First-principles data

PBEsol run on HfNiSi2 (space group No. 31) finished: Debye temperature from elastic constants = 398.6 K